formula & symmetry & case & functional & remark & H − H(Pnma) [meV/atom] \\
\hline
orthorhombic CS$_2$ & Pna2$_1$, #33 & at 1.5 GPa & r2SCAN+D4 & doubtful: it includes the strain energy of another functional's geometry & 5.67 \\
hexagonal MoCoGe & P6$_3$mc, #186 & at 6 GPa & vdW-DF-C09 & doubtful: it includes the strain energy of another functional's geometry & 68.93 \\
tetragonal HCl & I4mm, #107 & at 1.5 GPa & RPA@r2SCAN & - & 11.24 \\